DFT results

According to VASP (HSE06 single points, Freysoldt), HfO<sub>2</sub> with an O vacancy on a threefold site next to La (Δμ(O) = −3 eV) has a thermal trap depth of the first electron of 1.97 eV, a first-electron relaxation energy of 1.05 eV, an effective electron correlation energy U of 0.985 eV and a binding energy E<sub>b</sub> of 1.15 eV.